First-principles data

* Zr5NbB3C2 (C2/m): HSE03 cell volume per atom 14.6 Å³/atom
* tetragonal NbSiSb (P4/nmm), (100) facet, film thickness 7.3 Å: DFT-r2SCAN average nearest-neighbor distance 2.648 Å, film thickness measured between the outermost atomic centers 5.621 Å, shortest interatomic distance 2.466 Å
* monoclinic HfTiSnS6 (Cm), two-dimensional structure, 2-layer slab: rVV10 electron effective mass 0.61 mₑ
* orthorhombic Y4CN (Imma): DFT-PBEsol formation energy per atom -0.77 eV per atom
* monoclinic NbOBrI2 (C2), neutral bromine vacancy, 30-atom supercell, elemental reference states: r2SCAN+D3(BJ)-ATM (remark: doubtful: it includes the strain energy of another functional's geometry) formation enthalpy 2.70 eV
* tetragonal Mg2TiRh4In (P4/mmm), tin incorporated on the indium sublattice, substituted fraction x = 1/4: MACE-MPA-0 (machine-learned potential) ΔE_sub -0.38 eV
* trigonal ordered Sr0.5Ca0.5CuP (P-3m1), (11-20) facet, film thickness 4.0 Å: N12 (remark: doubtful: it includes the strain energy of another functional's geometry) surface energy 0.94 J m-2
* hexagonal Sr4Zn2AlSi5 (P-6m2), gallium incorporated on the zinc sublattice, substituted fraction x = 1/6: DFT-r2SCAN (remark: doubtful: the cells may differ in a second way, such as a distortion that only some of them made, so their differences needn't come from the stated change) density of electronic states g(E) within roughly 0.4 eV on either side of the Fermi level 0.343 states/eV per atom
* orthorhombic Zr2CoPd3Ge3 (Amm2): DFT-r2SCAN density of electronic states g(E) within roughly 0.4 eV on either side of the Fermi level 0.605 states/eV per atom
* tetragonal Ti2VC3 (I4/mmm), (100) facet, film thickness 9.0 Å: DFT (LDA) (remark: doubtful: it includes the strain energy of another functional's geometry) surface energy 3.82 J m-2
* RbNa4I5 (C2/m): DFT-r2SCAN harmonic mean of the directional hole effective masses 0.940 mₑ
* tetragonal TiNbCN (I4_1md): DFT-HSE06 calculated electronic band gap 0.00 eV
* hexagonal Zr3MnAl3Si2 (P-62m): PBEsol+DMFT largest paramagnetic-state d-shell local moment at long times 0.439 μ_B, max. instantaneous d moment 2.009 μ_B, quasiparticle mass enhancement 1.167
* tetragonal MoPt4 (I4/m), (100) facet, film thickness 15.5 Å: DFT (LDA) (remark: doubtful: it includes the strain energy of another functional's geometry) surface energy 3.00 J m-2
* orthorhombic Bi4Se3O4 (Amm2), tin incorporated on the bismuth sublattice (site 1 of 3), 12.5% Sn-doped: DFT-PBEsol (remark: doubtful: the moment doesn't fit the electron count, so bands are partly filled on this k-mesh) net spin magnetization integrated over the cell 0.555 μ_B, maximum local spin moment 0.075 μ_B
* vacancy-ordered double perovskite K2TiCl6 (Fm-3m): TM calculated electronic band gap 2.30 eV